{"formula": "Fe4LaCa3C4", "sg": "I4mm, #107", "case": "(100)-plane biaxial strain: -1%", "xc": "SevenNet-0 (machine-learned potential)", "min. optical phonon freq. at Γ (imag. as negative) [cm⁻¹]": 64.56}
{"formula": "AuMgRbSe2", "sg": "Cmme, #67", "case": "same cell size and shape as RbMgAuTe2", "xc": "HSE06", "calculated Eg [eV]": 2.7}
{"formula": "Si5CGe4", "sg": "I-4m2, #119", "case": "at 12 GPa", "xc": "HSE06", "density of states within about 0.2 eV of the Fermi energy [states/eV per atom]": 0.021}
{"formula": "ordered Ge0.6Si0.4", "sg": "R-3m, #166", "xc": "GGA-PBEsol", "remark": "without LO-TO splitting", "highest-frequency Γ mode without LO–TO splitting [cm⁻¹]": 473}
{"formula": "WB4 (tungsten tetraboride)", "sg": "P63/mmc, #194", "xc": "r²SCAN", "c33 [GPa]": 1006, "c44 [GPa]": 183.5, "isotropic Poisson ratio (VRH)": 0.200, "vL (polycrystal) [km/s]": 8.189, "transverse wave speed cT in a polycrystalline solid [km/s]": 5.016, "ΘD (elastic) [K]": 815.1}
{"formula": "CdBeGeSO3", "sg": "P1, #1", "xc": "GGA-PBEsol", "direction-averaged optical dielectric constant": 4.496, "directionally averaged long-wavelength refractive index": 2.120}
{"formula": "PtPdPb4", "sg": "P4/mmm", "xc": "HISS", "density of states within about 0.2 eV of the Fermi energy [states/eV per atom]": 0.385}
{"formula": "MgRbSb", "sg": "P4/nmm, #129", "case": "at 1.5 GPa", "xc": "HSE06", "calculated Eg [eV]": 1.7}
{"formula": "TiVMoCu", "sg": "F-43m", "xc": "LDA", "volume [Å³ per atom]": 13}
{"formula": "CuFe2IO6", "sg": "R3", "xc": "LDA+U", "net magnetic moment μ [μB per atom]": 0.0}
{"formula": "NaHS", "sg": "I4/m", "case": "+2.4% biaxial strain in the (001) plane", "xc": "r²SCAN", "a-axis lattice constant [Å]": 7.482, "c [Å]": 7.804, "mass per unit volume [g/cm^3]": 1.705, "average nearest-neighbor distance ⟨dNN⟩ [Å]": 1.865, "shortest center-to-vertex distance in the H coordination polyhedron [Å]": 1.351, "longest H–neighbour distance in the first coordination sphere [Å]": 1.351, "lab value": "unstrained NaHS (rhombohedral, R-3m): density 1.79 g/cm³"}
{"formula": "ordered Ba0.25Sr0.25Ca0.5S", "sg": "Cmmm, #65", "xc": "GGA-PBEsol", "ΔHf [eV per atom]": -2.1}
{"formula": "BiNa2Cs", "sg": "Pmmn, #59", "case": "uniaxial strain ε = -1% along [010]", "xc": "TPSS", "remark": "doubtful: the gap is so narrow that the bands may be crossed or inverted", "calculated Eg [eV]": 0.1}
{"formula": "SnAg2SeSTe", "sg": "Cc, #9", "xc": "mBJ", "calculated Eg [eV]": 0.8}
{"formula": "Sc2SSe2", "sg": "Immm", "xc": "mTASK", "orientationally averaged effective hole mass (harmonic average) [m₀]": 0.386}
{"formula": "ordered Si0.5Ge0.125Sn0.375", "sg": "P2, #3", "case": "uniaxial strain ε = +1.2% along [001]", "xc": "HSE12s", "remark": "doubtful", "calculated minimum direct band gap [eV]": 0.214}